formula; system; theory; remark; result
GaF2(H2O)–OGa(OH)2(H2O) + H2O (aqueous Ga–O cleavage, Ga2O3 cluster model); +3 explicit H2O, pure H2O, hydrolysis; r²SCAN-D4/SMD//B3LYP-D4; "this method missed its lab check; the metal has fewer neighbors than in many solids, so may react far more easily than its film; the metal may hold too few waters; ωB97M-V's barriers on metals are below measured ones; forms with a further bridge, which can be much lower, were left out"; "Δ‡G at 25 °C (greatest increase from the reactants or any preceding local minimum) 35.4 kJ/mol; log₁₀(k_TST/s⁻¹) per bond (pure H₂O, 25 °C) 6.6"
NH3 attack on a Si(OH)3-OSi(OH)3 cluster representing SiO2 with Si–O bond rupture in aqueous medium; 3 added explicit waters, c(etchant) = 1 mol/L, along the associative path; r²SCAN-D4/SMD//B3LYP-D4; this method missed its lab check; "Δ‡G at 25 °C (greatest increase from the reactants or any preceding local minimum) 88.1 kJ/mol; log10 of the per-bond transition state theory rate in s⁻¹ at 25 °C in 1 M etchant -2.6"
aqueous oxidation of the Si-Si bond of SiH2-SiH2 in the ring SiH2(SiH2)3 (a cluster model of amorphous silicon) by H2O2; 3 additional explicit waters, etchant concentration 1 mol L⁻¹, via a stepwise oxidation mechanism, not the lowest route located; LC-ωPBE-D3(BJ)/SMD//B3LYP-D4; this method missed its lab check; Δ‡G at 25 °C (greatest increase from the reactants or any preceding local minimum) 137.0 kJ/mol
Si(OH)3–OSiH3 + H2O (aqueous Si–O cleavage, SiO2 cluster model); associative route in pure H₂O, 3 explicit waters in addition to the reactants; ωB97M-V/SMD//B3LYP-D4; this method missed its lab check; "Δ‡G at 25 °C (greatest increase from the reactants or any preceding local minimum) 85.5 kJ/mol; log₁₀(k_TST/s⁻¹) per bond (pure H₂O, 25 °C) -2.2"